Computed values

Ba3Pb3Ti5GeO18 (Cm) was studied in HSE06 hybrid DFT, where its calculated band gap equals 3.35 eV.
Ti2BeB3 (Imm2) was studied in r2SCAN meta-GGA, where its net magnetic moment μ equals 0.00 Bohr magnetons per atom.
Sc3O4 (Cmmm) was studied in DFT (PBEsol), where its shear elastic modulus equals 98 GPa and its modulus of elasticity in tension equals 241 GPa.
Within r²SCAN+rVV10, the (001) surface of Cd2SbAs (P21/c) is found to have an ionization energy of 4.67 eV.